Compound	Symmetry	Case	Theory	Remark	Result
lead aluminum niobium oxide Pb₂AlNbO₆	#123	ε_biax = +2% in the (001) plane	MACE-MPA-0 (machine-learned potential)	-	energy relative to the unstrained cell 8.871 meV/atom; mean in-plane stress, positive in tension 5.387 GPa
manganese platinum arsenide MnPtAs	#131	keeping the MnPtSb lattice	r²SCAN	-	density of states within about 0.2 eV of the Fermi level 0.378 states/eV per atom; spin polarisation near the Fermi level -3.97 %; largest spin moment on one atom 4.339 μB
intermetallic CoPtPdNi	#99	-	PET-OMat-S (machine-learned potential)	without LO-TO splitting	top optical phonon 229 cm⁻¹
intermetallic NbW₂Al	#225	-	SevenNet-l3i5 (machine-learned potential)	-	shear modulus (Hill average) 70.41 GPa; Young's modulus (Hill average) 194.9 GPa; elastic constant C11 326.2 GPa; elastic constant C12 256.7 GPa; elastic constant C44 112.6 GPa; Poisson's ratio (Hill average) 0.384
magnesium sulfide MgS₂	#194	-	GGA-PBE	-	energy relative to the R-3m structure 2.61 meV/atom
RuCoCu4Al6	P2/m	-	LDA	doubtful: it includes the strain energy of another functional's geometry	energy of formation -0.22 eV per atom
manganese iron cobalt boride MnFe₂CoB₂	#35	-	GGA-PBEsol	-	net moment 0.79 μB per atom
FeSi-type ruthenium monosilicide	-	ε_biax = +1.2% in the (001) plane	LDA	-	volume 12.9 Å³ per atom
zirconium disulfide	#141	-	GFN1-xTB (tight binding)	doubtful: it relaxed to a cell whose proportions differ from the given one's by over 8%	energy relative to the Fm-3m structure -47.32 meV/atom
hexagonal close-packed technetium	-	uniaxial strain ∥ [11̄00]: +2.4%	PET-OMAD-S (machine-learned potential)	-	energy relative to the unstrained cell 4.946 meV/atom; uniaxial stress, positive in tension 5.591 GPa
Sn2GeSeTe2	P3m1	-	HSE06@PBE	doubtful: the step to a band edge, which was taken from another method's bands, may not hold here	computed smallest direct gap 0.395 eV
zirconium aluminum carbide Zr₅Al₂C₃	#166	ε_biax = -0.8% in the (112̄0) plane	GGA-PBEsol	-	lattice constant c 51.02 Å; density 5.673 g/cm³; mean distance to the nearest neighbour 2.409 Å; shortest distance from C to its first shell of neighbours 2.229 Å; longest distance from C to its first shell of neighbours 2.364 Å; strain normal to the (11-20) plane 0.411 %